chalcopyrite AgGaS<sub>2</sub>, Ga vacancy (V<sub>Ga</sub>)
functional: HSE06
remark: further charges may be stable
E<sub>ZPL</sub> (electron capture, initial charge +1): 1.21 eV
lattice relaxation energy for electron capture by the +1 charge state: 1.55 eV
average phonon energy for electron capture in charge state +1: 18 meV
Huang–Rhys factor S (lower bound, electron capture, q = +1): 87.0
classical electron capture barrier for charge state +1: 0.02 eV